compound  symmetry  system  theory  mean O–Si distance over 2 neighbors of the defect O atom in a 64-site cell with one k-point [Å]  mean N–Si distance over 2 neighbors of the defect N atom in a 64-site cell with one k-point [Å]  total spin magnetic moment [μ_B]
diamond cubic Si  Fd-3m  N on Si's site next to interstitial O, charge +1, Cs symmetry  DFT (r2SCAN)  1.625  1.946  0